Computed values

At the GGA-PBEsol level, the (001) surface of orthorhombic Fe3N2 (space group Pnma) (22.0 Å slab) shows a work function of 4.97 eV.
According to r2SCAN+SOC, the (010) surface of orthorhombic ordered Cs0.5K0.5C (space group Pnma) (11.7 Å slab) has a VBM depth below vacuum of 3.44 eV.
According to PET-OMat-S (machine-learned potential), tetragonal Y4CS3 (space group I4/mmm) has a single-crystal elastic constant C44 of 42.30 GPa, a VRH Poisson's ratio of 0.237, a polycrystalline longitudinal elastic wave velocity v_l of 6.039 km/s, a polycrystalline transverse sound velocity of 3.546 km/s and a Debye temperature from elastic wave velocities of 429.8 K.
At the GGA-PBEsol level, the Al_Zn defect (3-fold site) in triclinic Ca3RhZn3 (space group P-1) (substitution level 1/12) shows a DOS within ~0.4 eV of E_F of 0.616 states/eV per atom.